DFT results

1. product complex of the gas-phase protolysis InCp + HCOOH → In(HCOO) + CpH, 2S+1 = 1: ωB97X-D3(BJ) interatomic distance R(In-C) for the bond cleaved during the reaction 3.06 Å, In-C MBO (bond broken on reaction) 0.23, interatomic distance R(H-O) for the bond cleaved during the reaction 5.10 Å, H-O MBO (bond broken on reaction) 0.00, In-O bond distance (bond that forms during the reaction) 2.38 Å, In-O Mayer bond order (bond formed by the reaction) 0.67
2. gaseous In(CH2tBu)Cl2⁺, doublet, cation of: dichloro(neopentyl)indium: ωB97X-D3(BJ) (remark: the ion is at best metastable) In–C distance (center to ligand) 2.376 Å, In–Cl distance (center to ligand) 2.247 Å, minimum C-In-Cl angle 105 deg, largest angle subtended at In by C and Cl 110 deg, Cl–In–Cl angle 144 deg